[PBEsol on r²SCAN+rVV10 geometries] short-circuited NiAl(001)/Ga0.67Sc0.33N(0001)/NiAl(001) capacitor with a wurtzite film and Ni-terminated electrodes, 8 cation layers thick, ordered alloy with zigzag minority-cation chains, CsCl-type NiAl strained to match the film, abrupt interfaces, single domain (remark: the same calculation in HSE06 missed its lab check): φ_Bn at the interface where P points from the electrode into the film = 1.72 eV, electron injection barrier at the electrode to which the polarization points = 1.33 eV, hole barrier Φ_h at the interface with negative bound polarization charge = 1.32 eV, hole injection barrier at the electrode to which the polarization points = 1.70 eV
[transition-state theory on rev-vdW-DF2//r²SCAN+rVV10] alpha-cristobalite SiO2 (101) surface, single silanol coverage 4.9 /nm², reaction O-Mn(EtCp)* + NH3 → O-Mn(NH2)* + EtCpH (co-reactant's ligand exchange; following O-H* + Mn(EtCp)2 → O-Mn(EtCp)* + EtCpH; the grafted Mn is bonded to one O and one OH of the surface), 1.63 nm² surface cell (remark: r2SCAN+rVV10 missed its lab check on barriers; a lower path may exist): log10 r (r in s⁻¹ per free site), from the gas phase at 1 Torr and 100 °C = -3.4, log10 r (r in s⁻¹ per free site), from the gas phase at 1 Torr and 200 °C = -2.3, log10 r (r in s⁻¹ per free site), from the gas phase at 1 Torr and 300 °C = -1.5, log10 r (r in s⁻¹ per free site), from the gas phase at 1 Torr and 400 °C = -1.0, log10 of the rate coefficient in s⁻¹ for crossing the barrier out of the adsorbed state at 100 °C = -3.2, log10 of the rate coefficient in s⁻¹ for crossing the barrier out of the adsorbed state at 200 °C = 0.0